| Compound | Symmetry | Theory | Mean Bader atomic volume of lanthanum [Å^3] | Mean Bader atomic volume of ytterbium [Å^3] | Mean Bader atomic volume of sulfur [Å^3] |
|---|---|---|---|---|---|
| tetragonal La2 S4 Yb1 | I-42d | r²SCAN | 20.2 | 16.1 | 26.5 |